DFT results

aluminum on the indium site with added hydrogen near the interface of a-Al<sub>2</sub>O<sub>3</sub> on a-In<sub>3</sub>GaZn<sub>2</sub>O<sub>8</sub> (distance from interface 1 into the amorphous In<sub>3</sub>GaZn<sub>2</sub>O<sub>8</sub>: 6.6 Å) was studied in HISS (remark: one site in one model; shallow levels aren't counted; includes a wider rearrangement of the stack), where its stable charge state at the VBM of amorphous In<sub>3</sub>GaZn<sub>2</sub>O<sub>8</sub> equals 3 e and its equilibrium charge state at E<sub>F</sub> = E<sub>C</sub> in a-In<sub>3</sub>GaZn<sub>2</sub>O<sub>8</sub> equals 1 e.
aluminum on the indium site with added hydrogen near the interface of a-HfO<sub>2</sub> on a-In<sub>3</sub>GaZn<sub>2</sub>O<sub>8</sub> (distance from interface 1 into the amorphous In<sub>3</sub>GaZn<sub>2</sub>O<sub>8</sub>: 3.3 Å) was studied in hybrid DFT (HSE06) (remark: one site in one model; shallow levels aren't counted; includes a wider rearrangement of the stack; its depth differs with its charge), where its stable charge state at the VBM of amorphous In<sub>3</sub>GaZn<sub>2</sub>O<sub>8</sub> equals 3 e and its equilibrium charge state at E<sub>F</sub> = E<sub>C</sub> in a-In<sub>3</sub>GaZn<sub>2</sub>O<sub>8</sub> equals 1 e.